First-principles data

crystal, system, theory, result
the gas-phase protolysis Sn(CH3)2I2 + HI → Sn(CH3)I3 + CH4, -, ωB97X-D3(BJ), d(Sn-C) for the reacting bond of reactant 1 2.11 Å; MBO of the reacting Sn–C bond in reactant 1 1.07; Hirshfeld partial charge on the Sn atom of the first reactant 0.43 e; d(H–I) of the reacting bond in the second reactant 1.61 Å; Mayer bond order of the second reactant's reacting hydrogen–iodine bond 0.99
association complex formed by SnH3(CH3) and AlH3 in the gas phase before they exchange ligands to yield SnH4 and AlH2(CH3), singlet state, ωB97X-D3(BJ), d(Sn–C) for the bond broken by the reaction 2.11 Å; Mayer bond order for the tin–carbon bond that undergoes cleavage in the reaction 1.08; d(Al–H) for the bond broken by the reaction 1.60 Å; Mayer bond order for the aluminum–hydrogen bond that undergoes cleavage in the reaction 0.89; r_Sn–H (bond formed during the reaction) 2.91 Å; Mayer bond order of the Sn–H bond formed in the reaction 0.05